First-principles data

Q: What does r2SCAN molecular dynamics give for one impact of a neutral 25 eV Ar atom on (100)-oriented silicon with 13.5 × 10¹⁴ fluorine atoms/cm² added to its bare p(2×2) asymmetric-dimer surface (incident along the normal, aimed at a point 0.1 Å from the middle of the widest gap between the top atoms, on a line that passes 1.44 Å from F 0.5 Å below the top and 0.89 Å from Si 3.5 Å below the top, slab at 0 K) (remark: not checked against measurements; one trajectory, not a mean)?
A: The deflection angle of the reflected Ar from its incoming direction is 179 °.